Computed values

Crystal; Symmetry; System; Theory; Remark; Result; experiment
CuNi3(100) slab; I4/mmm, no. 139; 3.5-Å-thick slab; GGA-PBE; -; surface energy per unit area 1.96 J/m2; -
Mg3Si2GeN3P3; P31m; -; HSE06@PBE; -; calculated bandgap 2.48 eV; -
Cs2PtC2; P-3m1; (11-20) surface, 11.2 Å film; GGA-PBEsol; -; "average nearest-neighbor distance ⟨dNN⟩ 2.136 angstrom; separation of the film's two opposite outermost atomic planes 8.664 angstrom; shortest nearest-neighbor distance 1.275 angstrom"; -
rhombohedral MoS2; -; freestanding sheet, 2-layer stack; GGA-PBEsol; doubtful; EA 4.20 eV; MoS2 (P63/mmc): electron affinity = 4 eV
Al9Ga3O16N2; P1, no. 1; pair in the close arrangement; MACE-MPA-0 (machine-learned potential); -; energy change ΔE on forming the pair from isolated defects 0.520 eV; -
AlGaIn4P6; Cm, no. 8; -; PET-OMAD-S (machine-learned potential); -; ΔHf -0.28 eV/atom; -
NiCu2O4; Imma, no. 74; -; CHGNet 0.3.0 (machine-learned potential); doubtful: it relaxed to a cell whose proportions differ from the given one's by over 8%; "Γ-point frequency of the computational cell's topmost phonon branch 464.6 cm⁻¹; formation energy referenced to the Fd-3m phases of Ni3O4 and Cu3O4 -15.59 meV atom⁻¹"; -
VAlC2(10-10) slab; P63mc, no. 186; 11.4-Å-thick slab; DFT-LDA; doubtful: it includes the strain energy of another functional's geometry; surface energy per unit area 2.13 J/m2; -
SnGeSe4; P2/m, no. 10; -; vdW-DF-cx; doubtful; electronic density of states near the Fermi level (within about 0.2 eV) 0.131 states/eV per atom; -
B20 CrSi(001) slab; -; 9.1-Å-thick slab; r²SCAN; doubtful: it includes the strain energy of another functional's geometry; surface energy per unit area 2.28 J/m2; -
Pb2GaHg2Pt; R-3m, no. 166; Al substituting for Ga, 1 of 4 replaced; r²SCAN; -; electronic density of states near the Fermi level (within about 0.4 eV) 0.351 states/eV per atom; -
α-WB(110) slab; I41/amd, no. 141; 6.7-Å-thick slab; GGA-PBE; -; electron work function 4.61 eV; -